Calculated properties

fcc Cu symmetric tilt Σ5 (310)/[001] GB with Pd solute, 1 solute atom per 0.81 nm² by r²SCAN (remark: only its sign was checked against measurements) => Rice-Wang change in the work of separation per solute atom (negative if embrittling) (solute at its most stable site on either fracture surface) 0.35 eV, change in the work of separation per area (solute at its most stable site on either fracture surface) 0.07 J/m²
N at the Σ5 (001) twist GB in bcc Mo, 1 solute atom per 0.99 nm² by r²SCAN (remark: only its sign was checked against measurements) => Rice-Wang change in the work of separation per solute atom (negative if embrittling) (solute at its most stable site on either fracture surface) -0.29 eV, change in the work of separation per area (solute at its most stable site on either fracture surface) -0.05 J/m²